DFT-PBEsol predicts that Ta₄Pt in #69 has a density of states within about 0.4 eV of the Fermi energy of 0.996 states/eV per atom and a Γ-point frequency of the computational cell's topmost phonon branch of 192.0 cm-1.